Crystal, Symmetry, Functional, Remark, Energy relative to the P-3 structure [meV/atom]
CuZrF6, "I4/m, #87", OFR2, doubtful: it includes the strain energy of another functional's geometry, -85.26